Crystal  Symmetry  Theory  Remark  Mixing enthalpy with respect to Cm In4P2AsSb and Cm In4P2AsBi [meV per atom]
In12P6As3Bi2Sb  P1  r²SCAN  doubtful: it includes the strain energy of another functional's geometry  0.368